crystal & space group & measured & functional & remark & result \\
\hline
chalcopyrite silver aluminum diselenide & - & - & PET-OMat-S (machine-learned potential) & - & elastic constant C$_{44}$ 22.34 GPa; Poisson's ratio (Hill) 0.360; polycrystalline longitudinal sound velocity 3.923 km s⁻¹; polycrystalline transverse sound velocity 1.835 km s⁻¹; Debye temperature from elastic constants 209.6 K \\
Y$_5$PdAl$_4$ & P4/mmm & - & PET-MAD-S 1.6 (machine-learned potential) & - & elastic constant C$_{44}$ 45.66 GPa; Poisson's ratio (Hill) 0.276; polycrystalline longitudinal sound velocity 4.806 km s⁻¹; polycrystalline transverse sound velocity 2.672 km s⁻¹; Debye temperature from elastic constants 311.5 K \\
Ru$_5$Pt & P-6m2 & - & PET-OMAD-S (machine-learned potential) & - & elastic constant C$_{44}$ 124.5 GPa; Poisson's ratio (Hill) 0.284; polycrystalline longitudinal sound velocity 6.015 km s⁻¹; polycrystalline transverse sound velocity 3.306 km s⁻¹; Debye temperature from elastic constants 459.8 K \\
Ca$_3$Ag$_2$Zn$_7$ & R-3m & - & SevenNet-0 (machine-learned potential) & - & elastic constant C$_{44}$ 11.10 GPa; Poisson's ratio (Hill) 0.384; polycrystalline longitudinal sound velocity 3.474 km s⁻¹; polycrystalline transverse sound velocity 1.508 km s⁻¹; Debye temperature from elastic constants 187.8 K \\
LaRuSbO6 & P312 & - & MACE-MPA-0 (machine-learned potential) & - & elastic constant C$_{44}$ 50.12 GPa; Poisson's ratio (Hill) 0.339; polycrystalline longitudinal sound velocity 5.545 km s⁻¹; polycrystalline transverse sound velocity 2.740 km s⁻¹; Debye temperature from elastic constants 379.0 K \\
Ti$_2$PtNiAl$_2$ & P-6m2 & - & MACE-MPA-0 (machine-learned potential) & - & elastic constant C$_{44}$ 35.15 GPa; Poisson's ratio (Hill) 0.335; polycrystalline longitudinal sound velocity 5.262 km s⁻¹; polycrystalline transverse sound velocity 2.621 km s⁻¹; Debye temperature from elastic constants 357.7 K \\
MgPb3S4 & R-3m & - & PET-OMAD-S (machine-learned potential) & - & elastic constant C$_{44}$ 42.73 GPa; Poisson's ratio (Hill) 0.304; polycrystalline longitudinal sound velocity 3.695 km s⁻¹; polycrystalline transverse sound velocity 1.961 km s⁻¹; Debye temperature from elastic constants 227.6 K \\
Sc$_3$CoGa$_3$Sn$_2$ & P-62m & - & MACE-MPA-0 (machine-learned potential) & - & elastic constant C$_{44}$ 55.32 GPa; Poisson's ratio (Hill) 0.306; polycrystalline longitudinal sound velocity 4.462 km s⁻¹; polycrystalline transverse sound velocity 2.357 km s⁻¹; Debye temperature from elastic constants 292.3 K \\
AgCu2Zn3 & P4/mmm & - & SevenNet-l3i5 (machine-learned potential) & doubtful: it relaxed to a cell whose proportions differ from the given one's by over 8% & elastic constant C$_{44}$ 18.25 GPa; Poisson's ratio (Hill) 0.422; polycrystalline longitudinal sound velocity 3.986 km s⁻¹; polycrystalline transverse sound velocity 1.466 km s⁻¹; Debye temperature from elastic constants 204.9 K \\
CsRb$_2$TcO$_4$ & I-42m & - & MACE-MPA-0 (machine-learned potential) & - & elastic constant C$_{44}$ 5.93 GPa; max. Γ phonon freq. (computed cell) 725.9 cm-1; Poisson's ratio (Hill) 0.376; polycrystalline longitudinal sound velocity 2.714 km s⁻¹; polycrystalline transverse sound velocity 1.209 km s⁻¹; Debye temperature from elastic constants 142.5 K \\
tetragonal LaVO4 & I41/amd & - & MACE-MPA-0 (machine-learned potential) & - & elastic constant C$_{44}$ 35.26 GPa; Poisson's ratio (Hill) 0.357; polycrystalline longitudinal sound velocity 5.815 km s⁻¹; polycrystalline transverse sound velocity 2.743 km s⁻¹; Debye temperature from elastic constants 367.8 K \\
Ni$_4$Cu$_3$ & I4/mmm & - & MACE-MPA-0 (machine-learned potential) & - & elastic constant C$_{44}$ 104.7 GPa; Poisson's ratio (Hill) 0.312; polycrystalline longitudinal sound velocity 5.421 km s⁻¹; polycrystalline transverse sound velocity 2.832 km s⁻¹; Debye temperature from elastic constants 419.4 K \\
rutile titanium(IV) oxide & P4$_2$/mnm & C44 125 GPa (rutile, single crystal, 293 K), Poisson's ratio 0.29 (rutile, isotropic polycrystalline average) & rigid-ion Morse (force field) & - & elastic constant C$_{44}$ 134.8 GPa; Poisson's ratio (Hill) 0.257 \\
Rb$_3$K$_2$CuAs$_2$ & R-3m & - & DFT-PBEsol & - & elastic constant C$_{44}$ 4.71 GPa; max. Γ phonon freq. (computed cell) 263.6 cm-1; Poisson's ratio (Hill) 0.294; polycrystalline longitudinal sound velocity 2.898 km s⁻¹; polycrystalline transverse sound velocity 1.565 km s⁻¹; Debye temperature from elastic constants 164.0 K \\
Hf$_2$Ti$_2$BiSb & I4mm & - & SevenNet-0 (machine-learned potential) & - & elastic constant C$_{44}$ 26.34 GPa; Poisson's ratio (Hill) 0.420 \\
Rh$_4$CoGa$_5$ & P4/mmm & - & DFT-r2SCAN & doubtful & elastic constant C$_{44}$ 89.00 GPa; Poisson's ratio (Hill) 0.318; polycrystalline longitudinal sound velocity 5.450 km s⁻¹; polycrystalline transverse sound velocity 2.815 km s⁻¹; Debye temperature from elastic constants 396.9 K \\